r2SCAN meta-GGA run on pseudobrookite iron(III) titanate finished: magnetic moment = 0.00 μB/atom
r2SCAN meta-GGA run on CuMoO3 (P1) finished: magnetic moment = 0.00 μB/atom
r2SCAN meta-GGA run on Fe2Ga2Te5 (R-3m) finished: magnetic moment = 0.00 μB/atom
r2SCAN meta-GGA run on NaSiB3 (R-3m) finished: magnetic moment = 0.00 μB/atom